Calculated properties

TaZrCN(11-20) surface in #156, 7.9 Å thick film by PBE => density of states within about 0.2 eV of the Fermi energy 0.462 states/eV per atom
HfSnSe4 in P-3m1, neutral F interstitial, 24-atom cell by PBE+D3(BJ) => computed largest gap near EF 0.447 eV, computed HOMO-LUMO energy gap ΔEHL 0.000 eV
Hf4CN3 in #166 by PBEsol => density of states within about 0.4 eV of the Fermi energy 0.241 states/eV per atom
YLaO3(010) surface in #12, 5.7 Å thick film by PBEsol => computed band gap Eg 2.4 eV
zinc blende AlN(110) surface, 15.5 Å thick film by PBEsol => E_vac − E_CBM 3.0 eV [experiment: AlN (P63mc): electron affinity = 1.9 eV]
PtHfS4 in #10, sheet, 2-layer-thick film by r²SCAN+rVV10 (remark: doubtful: the cells may differ in a second way, such as a distortion that only some of them made, so their differences needn't come from the stated change) => CBM effective mass 0.42 m0
Nb2C, (10-10) film, ~8 Å thick, outermost Nb replaced by Mo by PBE => workfunction 3.8 eV
Mg2H2O3 in #164, sheet, 1 ML by revTPSS => IP 3.9 eV